First-principles data

compound; space group; functional; shear modulus [GPa]; Young's modulus [GPa]
Cs2ZrCl6; Fm-3m; r²SCAN+rVV10; 8; 21